Computed values

Sc₂GeTe [#122] by PET-OMat-S (machine-learned potential) => volume 32 Å³ per atom
Rb₂TaNbO₆ [#44], +3.38% shear deformation between [010] and [100] by TASK => calculated band gap 3.4 eV
CdHg3S4 [R3m], -1.2% uniaxial strain along [11-20] by r2SCAN => mean transverse strain 0.445 %
Rb₄In₄As₃P [#1] by MACE-MPA-0 (machine-learned potential) => volume 34 Å³ per atom
ZrTi₂Si₃ [#139] by SevenNet-l3i5 (machine-learned potential) => lowest optical phonon at the zone centre (negative if imaginary) 62.16 cm⁻¹
Ga₄AlAsSb₄ [#44] by HSE06 => calculated smallest direct gap 0.924 eV
Ti4IrNi3 [R-3m] by MACE-MPA-0 (machine-learned potential) => volume 14 Å³ per atom
SrCaPb₂Te₄ [#74] by PBEsol => calculated band gap 1.8 eV
RbAgHgS₂ [#119] by PET-OMAD-S (machine-learned potential) => lowest optical phonon at the zone centre (negative if imaginary) 39.85 cm⁻¹
Co₃PdNi₂ [#156] by MACE-MPA-0 (machine-learned potential) => lowest optical phonon at the zone centre (negative if imaginary) 72.96 cm⁻¹
YGaBr₆ [#225] by LDA => calculated smallest direct gap 0.491 eV
Ca₃Zn₂Ga [#164] by MACE-MPA-0 (machine-learned potential) (remark: without LO-TO splitting) => top optical phonon 169 cm⁻¹
V₇Ni [#139] by MEAM (force field) => bulk modulus 173 GPa
Pd₆MnNiS₈ [#10], +1% [100] uniaxial strain by r2SCAN => calculated band gap 0.0 eV
Ru₃Co₂Al₅ [#166] by PBEsol => density of states within about 0.2 eV of the Fermi level 0.671 states/eV per atom
C₂H₈ClNOPb [#2] by HSE06+D3(BJ) (remark: doubtful) => hole mass (harmonic mean over directions) 6.178 m_e